Formula, Method, Remark, Result
RbBr(100) with an Al(111) overlayer, r2SCAN+rVV10, -, shortest distance across 3.36 Å; interface dipole 0.762 eV
R-3m Sr3P2O8(0001) on P212121 BeO2H2(011), r2SCAN+rVV10, -, work of separation 0.508 J/m²; shortest distance across 1.34 Å; interface dipole -0.693 eV
ZnTe(100) with a VP(10-10) overlayer, r2SCAN+rVV10, this method failed a lab check: work of separation, work of separation 1.10 J/m²
"β-Ga2O3/β-AlInxGa1−xO3 (x = 0.25) heterojunction, strained to β-AlIn0.25Ga0.75O3 (−201)", a dielectric-dependent hybrid with spin–orbit coupling, -, electron barrier from the first layer into the second 0.644 eV; calculated first layer's gap 5.10 eV; calculated second layer's gap 5.77 eV
R-3m KPrTe2(0001) on P63/mmc MoTe2(0001), r2SCAN+rVV10 with HSE06 band edges, 4f levels left out, valence offset (film less substrate) 1.18 eV; conduction offset (film less substrate) 1.57 eV
WSeS on HfSSe, r2SCAN+rVV10 with HSE06 band edges, -, electron barrier from the lower sheet into the upper 0.784 eV
"Cu2ZnGeS4(103) with a Mg(10-10) overlayer, coincidence cell 3", r2SCAN+rVV10, -, shortest distance across 2.40 Å; interface dipole -0.984 eV
BaMg2As2(0001) with a Ba4As2O(101) overlayer, r2SCAN+rVV10, -, work of separation 0.773 J/m²; shortest distance across 1.90 Å; interface dipole -1.60 eV
"β-(AlxGa1−x)2O3 (x = 0.125)/β-AlInxGa1−xO3 (x = 0.5) heterojunction, strained to β-Al0.25Ga1.75O3 (010)", a dielectric-dependent hybrid with spin–orbit coupling, this method failed a lab check: barrier for holes, hole barrier from the first layer into the second 0.0824 eV
MgCN2(01-12) with a LaTe(100) overlayer, r2SCAN+rVV10, -, shortest distance across 2.78 Å; interface dipole 0.726 eV
Al2O3/AlTl interface, r2SCAN, a learned potential made the glass, work function of the parted electrode 3.96 eV; unrelaxed work of separation 0.837 J/m²
GaN–Hf0.7Ca0.3O1.7 interface, r2SCAN with hybrid band edges, a learned potential made the glass; this method failed a lab check: barrier for electrons, electron barrier 2.07 eV